First-principles data

- orthorhombic CaCl2 in Pnnm: GGA-PBE electron effective mass 0.97 m₀
- defect chalcopyrite ZnGa2S4: BLYP+D3(BJ) electron effective mass 0.24 m₀
- InAl2P2As in P3m1, trigonal: DFT-LDA electron effective mass 0.34 m₀
- ScAgSe2 in P-3m1, trigonal, +1.5% (0001) biaxial strain: DFT-LDA electron effective mass 0.49 m₀
- antifluorite Li2Te in Fm-3m: r2SCAN meta-GGA electron effective mass 0.35 m₀
- Cu2O in Pn-3m, cubic: GGA-PBEsol electron effective mass 0.95 m₀ [experiment: electron mass 1 m_e]
- LiF in Fm-3m: SCAN electron effective mass 0.87 m₀
- ScInGaN3 in P3m1, trigonal: GGA-PBEsol electron effective mass 0.37 m₀